First-principles data

2H-CuInO2 [P6_3/mmc], -1.2% (0001) biaxial strain
functional: GGA-PBEsol
remark: doubtful
distance from oxygen to the closest atom in its first coordination shell: 1.839 Å
longest O bond length in the first coordination shell: 1.839 Å

ordered Mo0.5W0.5O3 [P4mm], +1.5% axial strain in the [100] direction
functional: GGA-PBEsol
remark: doubtful
distance from oxygen to the closest atom in its first coordination shell: 1.702 Å